Simulation summary

| Crystal | System | Theory | Remark | Result |
|---|---|---|---|---|
| CCO* dissociation to C2* + O* at the (111) surface of molybdenum | - | RPBE//rev-vdW-DF2 | - | activation energy from the adsorbed reactant 0.75 eV |
| the reaction Rh(PF3)* → Rh* + PF3* on Si-terminated MnP-type RhSi(011) (axes b < a < c) | - | r2SCAN+rVV10//rev-vdW-DF2 | the same calculation in rev-vdW-DF2 missed its lab check | activation energy from the adsorbed reactant 1.59 eV |
| *SiHBr → *SiH + *Br on Mo3Si(110) (Si-terminated) | - | RPBE//rev-vdW-DF2 | - | activation energy from the adsorbed reactant 0.44 eV |
| reaction Ru(EtCp)* → Ru(cyclo[C(CH2CH3)CCHCHCH])* + H* on Ru(10-15) | - | rev-vdW-DF2 | this method missed its lab check; the barrier may be far too high, as the path may not begin at the reactant's lowest pose | activation energy from the adsorbed reactant 1.07 eV |
| the reaction HCHO* → HCO* + H* on Al/Co-terminated CoAl(110) | - | r2SCAN+rVV10//rev-vdW-DF2 | the same calculation in rev-vdW-DF2 missed its lab check; the slab's lower magnetic state isn't used | activation energy from the adsorbed reactant 0.07 eV; transition-state energy referenced to the vapour-phase reactant -2.03 eV |
| CH3N(C)CH2CN(CH2)CH3* dissociation to CH3N(C)CH2CN(CH)CH3* + H* at the (111) surface of nickel | - | optB88-vdW//rev-vdW-DF2 | the same calculation in rev-vdW-DF2 missed its lab check | activation energy from the adsorbed reactant 0.67 eV |
| reaction CO* → C* + O* on Ni/Si-terminated NiSi(111) precovered with 13.0 Si per nm² | 1.16 nm² of surface per periodic cell | rev-vdW-DF2 | this method missed its lab check on clean surfaces' barriers; the surface itself rearranges | activation energy from the adsorbed reactant 0.57 eV; reverse activation energy relative to the separately adsorbed products 2.02 eV; transition-state energy referenced to the vapour-phase reactant 0.28 eV |
| the reaction SiClN(CH3)2* → SiN(CH3)2* + Cl* on Ni-terminated δ-Ni2Si(100) (axes b < a < c) | - | optB88-vdW//rev-vdW-DF2 | the same calculation in rev-vdW-DF2 missed its lab check | activation energy from the adsorbed reactant 0.39 eV |
| WBr5* dissociation to WBr4* + Br* at the (110) surface of tungsten | - | RPBE//rev-vdW-DF2 | it probably has a faster way to split; further bonds break past the saddle | activation energy from the adsorbed reactant 0.05 eV; transition-state energy referenced to the vapour-phase reactant -3.86 eV |
| CCO* dissociation to C2* + O* at the (111) surface of rhodium | - | optB88-vdW//rev-vdW-DF2 | the same calculation in rev-vdW-DF2 missed its lab check | activation energy from the adsorbed reactant 2.77 eV |
| the reaction PtI2* → PtI* + I* on Si-terminated PtSi(011) (axes b < a < c) | - | RPBE//rev-vdW-DF2 | - | activation energy from the adsorbed reactant 0.19 eV |
| BH2* dissociation to BH* + H* at the (0001) surface of cobalt | - | optB88-vdW//rev-vdW-DF2 | the same calculation in rev-vdW-DF2 missed its lab check | activation energy from the adsorbed reactant 0.17 eV |
| reaction HiPr-amd* → iPr-amd* + H* on Co/Si-terminated CoSi2(110) | HiPr-amd: N,N'-diisopropylacetamidine, iPr-amd: N,N'-diisopropylacetamidinate | rev-vdW-DF2 | this method missed its lab check | activation energy from the adsorbed reactant 0.72 eV; transition-state energy referenced to the vapour-phase reactant -1.01 eV |
| Mo(NH2)Br4* dissociation to MoBr4* + NH2* on β-Mo2N(001) (Mo/N termination) | - | optB88-vdW//rev-vdW-DF2 | the same calculation in rev-vdW-DF2 missed its lab check | activation energy from the adsorbed reactant 0.80 eV |
| decomposition of chemisorbed or physisorbed AlHCl to surface-bound AlCl and H on Al/Ir-terminated IrAl(110) | - | rev-vdW-DF2 | this method missed its lab check; a bond is so stretched that an adsorbate may be little more than its pieces | activation energy from the adsorbed reactant 0.12 eV |
| reaction ScCp2* → Sc(Cp)* + (Cp)* on Al/Sc-terminated Al3Sc(111) | - | optB88-vdW//rev-vdW-DF2 | the same calculation in rev-vdW-DF2 missed its lab check | activation energy from the adsorbed reactant 0.58 eV |